ordered CdSe0.5Te0.5 (P3m1), +0.75% biaxial strain parallel to (0001) by bond-order (force field) (remark: without LO-TO splitting) → top optical phonon 213 cm⁻¹
TlInS2-II (R-3m), +6.75% shear strain between [0001] and [11-20] by MACE-MPA-0 (machine-learned potential) (remark: without LO-TO splitting) → top optical phonon 256 cm⁻¹